| Compound | Space group | System | Method | Total energy with respect to the P3m1 configuration with 31% unlike-atom pairs [meV per atom] |
|---|---|---|---|---|
| ordered MoS0.5SeTe0.5 | No. 156 | P3m1 ordering, 27% unlike pairs | MACE-MPA-0+D3(BJ) (machine-learned potential) | -1.336 |